First-principles data

Calculations on a sheet of In2TeS with CHGNet 0.3.0 (machine-learned potential) yield an E_mix (reference: InTe and InS sheets of the same type) of 10.49 meV per atom.